Calculations on LaCu$_{2}$Sb$_{2}$S$_{2}$O$_{4}$ (space group Fmmm) with HSE06 yield an electronic density of states near the Fermi level (within about 0.4 eV) of 0.233 states/eV per atom.
With r²SCAN, we obtain for a neutral Co vacancy (next to 8 Co and 4 Ti) in TiIrCo6 (space group P4/mmm) (32-atom cell, from the pure elements) (remark: doubtful) a defect formation energy of 1.5 eV.
With SCAN+rVV10, we obtain for MgHfIr$_{2}$ (space group P4/mmm) (remark: doubtful: it includes the strain energy of another functional's geometry) an E$_{form}$ of -1.0 eV atom⁻¹.
With LDA, we obtain for the (110) surface of TiNbV (space group P4/nmm) (4.5 Å film) (remark: doubtful: it includes the strain energy of another functional's geometry) a surface energy γ of 2.4 J/m².
Calculations on Ca$_{3}$STe$_{2}$(11-20) surface (space group P-3m1) (6.4 Å thin film) with r²SCAN yield a surface energy γ of 0.8 J/m².
With r²SCAN, we obtain for Ca$_{4}$Pt$_{3}$Ag (space group R-3m) a unit-cell parameter a of 4.966 Å and a c-axis lattice parameter of 24.35 Å.
Calculations on MgCd$_{2}$S$_{2}$Te(11-20) surface (space group P3m1) (6.4 Å thin film) with HISS+SOC yield an ionization potential (IP) of 6.1 eV.
Calculations on Mo$_{2}$V$_{2}$Se$_{7}$Te (space group Cm) with LDA yield an electronic density of states near the Fermi level (within about 0.4 eV) of 0.326 states/eV per atom, a spin polarization near E$_{F}$ of -12.31 % and a largest atomic spin magnetic moment of 1.036 μ_B.